Task: estimate the r²SCAN result for a Si dangling bond (backed by three Si, a centre of the Pb family) with N in place of the Si near the interface of SiO<sub>2</sub> on a Si(110) substrate (at a depth of 0.8 Å in the Si from interface 2) (remark: one site in one model; not checked against measurements).
Answer: passivation reaction energy (negative if exothermic) exchanging atoms with N2 molecules and Si (Fermi level at mid-gap of Si) -1.49 eV